Computed values

r2SCAN+U+rVV10 predicts that the (105) surface of Ca3Fe2O5Cl2 (I4/mmm) (ending in half a plane of Ca over O) has a local moment on the iron atoms nearest the surface of 3.65 μB.
r²SCAN predicts that the (001) TiAu surface (P4/mmm, tetragonal) (outermost layer a half layer of Au, subsurface Ti) has a local moment on the titanium atoms nearest the surface of 0.92 μB.
r2SCAN+U+rVV10 gives the (20-1) Rb2WCl6 surface (C2/m, monoclinic) (outermost layer RbCl3, subsurface W) a local moment on the tungsten atoms nearest the surface of 1.26 μB.
r2SCAN+U gives the (11-20) 2H-CuCrO2 surface (outermost layer CuCrO2, subsurface CuCrO2) a local moment on the chromium atoms nearest the surface of 2.34 μB.
r²SCAN predicts that the (10-11) D019 WCo3 surface (outermost layer 2 Co, subsurface WCo) has a local moment on the cobalt atoms nearest the surface of 1.77 μB.
r²SCAN gives the (103) surface of NiPd2 (I4/mmm) (ending in NiPd2 over NiPd2) a local moment on the palladium atoms nearest the surface of 0.23 μB and a local moment on the nickel atoms nearest the surface of 1.23 μB.
r²SCAN gives the (10-10) surface of Mn3Ni (P63/mmc) (ending in 2 Mn over MnNi) a local moment on the manganese atoms nearest the surface of 3.80 μB and a local moment on the nickel atoms nearest the surface of 0.36 μB.
r2SCAN+rVV10 predicts that the (110) Cs2IrCl6 surface (Fm-3m, cubic) (outermost layer 2 Cl, subsurface Cs2IrCl2) has a local moment on the iridium atoms nearest the surface of 0.58 μB.
r²SCAN predicts that the (10-10) Nb4VS8 surface (P63/mmc, hexagonal) (outermost layer a half layer of Nb, subsurface 2 S) has a local moment on the vanadium atoms nearest the surface of 1.70 μB.
r2SCAN+U predicts that the (10-11) Cu2GaCrO4 surface (P-3m1, trigonal) (outermost layer a half layer of O, subsurface a half layer of CuO, a half layer of Cr, a half layer of CuO, a half layer of O and Ga) has a local moment on the chromium atoms nearest the surface of 2.38 μB.
r²SCAN predicts that the (001) CaRuO4 surface (Pbcn, orthorhombic) (outermost layer O, subsurface O) has a local moment on the ruthenium atoms nearest the surface of 0.78 μB.
r²SCAN predicts that the (110) Fe5Ni3 surface (Cmmm, orthorhombic) (outermost layer a half layer of FeNi, subsurface Fe) has a local moment on the nickel atoms nearest the surface of 0.89 μB and a local moment on the iron atoms nearest the surface of 3.09 μB.
r2SCAN+U+rVV10 gives a (20-1) slab of vivianite (Fe3(PO4)2·8H2O) (outermost layer 2 H, subsurface 2 O, 2 H, 2 O and P) a local moment on the iron atoms nearest the surface of 3.40 μB.
r²SCAN predicts that the (021) surface of Fe6Ge5 (C2/m) (ending in 3 Ge over 2 Fe) has a local moment on the iron atoms nearest the surface of 2.79 μB.
r²SCAN predicts that the (110) surface of Ca3Ru2O7 (Cmc21) (ending in O (out of CaO) over Ca (out of CaO) and O) has a local moment on the ruthenium atoms nearest the surface of 1.08 μB.
r2SCAN+U predicts that the (100) LaCrO3 surface (Pnma, orthorhombic) (outermost layer 2 O, subsurface La) has a local moment on the chromium atoms nearest the surface of 2.26 μB.
r²SCAN predicts that the (100) FeSb2O6 surface (P42/mnm, tetragonal) (outermost layer 3 O, subsurface FeSb2) has a local moment on the iron atoms nearest the surface of 3.61 μB.
r²SCAN gives the (011) CuPO3F surface (P-1, triclinic) (outermost layer F, subsurface O) a local moment on the copper atoms nearest the surface of 0.71 μB.
r²SCAN predicts that the (011) Y3RuO7 surface (C2221, orthorhombic) (outermost layer O, subsurface 2 O) has a local moment on the ruthenium atoms nearest the surface of 1.42 μB.
r²SCAN predicts that the (100) Cr2ZrTaO8 surface (Cmmm, orthorhombic) (outermost layer 2 O, subsurface Cr2ZrTaO4) has a local moment on the chromium atoms nearest the surface of 1.86 μB.
r²SCAN predicts that the (11-20) surface of FeCoAl (P3m1) (ending in FeCoAl over FeCoAl) has a local moment on the iron atoms nearest the surface of 2.88 μB and a local moment on the cobalt atoms nearest the surface of 1.50 μB.
r2SCAN+U gives the (110) surface of Ba2CoUO6 (Fm-3m) (ending in half a plane of O over Ba2CoUO2) a local moment on the cobalt atoms nearest the surface of 2.44 μB.
r²SCAN predicts that the (010) Gd3GaO6 surface (Cmc21, orthorhombic) (outermost layer 2 O, subsurface O and 3 Gd) has a local moment on the gadolinium atoms nearest the surface of 6.79 μB.
r2SCAN+U gives the (100) BaSr2Mn2Si4O14 surface (C2, monoclinic) (outermost layer a half layer of BaMn2, subsurface 2 O) a local moment on the manganese atoms nearest the surface of 3.00 μB.